Formula; Case; Theory; Remark; Water coverage [H2O per nm²]
(01-12) surface of α (corundum, R-3c) Ga2O3; in H2O at Δμ = -1.0 eV (reference: free H2O molecule at 0 K), lowest-γ termination found; r2SCAN+rVV10; not checked against measurements; 11.3